DFT results

C10H10BrNS (P-1) by r²SCAN+rVV10 => formation energy -0.02 eV per atom
monoclinic Na3PmDy2Te6 (C2/m) by r²SCAN+rVV10 => formation energy -1.57 eV per atom
rhombohedral Bi2Po2S (R-3m) by r²SCAN+rVV10 => formation energy -0.27 eV per atom
K2CdBiH (P21/m) by r²SCAN+rVV10 => formation energy -0.38 eV per atom
orthorhombic Ca5Ga2 (Ibam) by r²SCAN => formation energy -0.34 eV per atom
LiThNS (P4/nmm) by r²SCAN => formation energy -1.95 eV per atom
rhombohedral BiNiSc2O6 (R3) by r²SCAN+U => formation energy -2.47 eV per atom
tetragonal Rb2EuCl4 (I4/mmm) by r²SCAN+rVV10 => formation energy -2.45 eV per atom